lanthanum nickel carbide (space group Amm2, orthorhombic)
functional: DFT (r2SCAN)
calculated density: 6.61 g/cm³
E_hull (compound itself excluded from the hull): -33 meV atom⁻¹
E_coh: 6.30 eV/atom
DOS at EF: 0.51 per eV per atom

MgCdSn2As4 (space group I-4), Cr on Sn's site
functional: r2SCAN+rVV10, against HSE06's band edges
acceptor transition level relative to the valence band maximum: 0.72 eV
min(ET − EV, EC − ET) for the deepest defect level: 0.12 eV